DFT results

At the DFT-PBEsol level, Tl<sub>2</sub>HgSnS<sub>4</sub> (space group C2) shows a hole effective mass (harmonic mean over directions) of 0.508 m_e.
According to SOGGA, CsRbKCdF<sub>5</sub> (space group Imm2) (remark: doubtful) has a hole effective mass (harmonic mean over directions) of 1.949 m_e.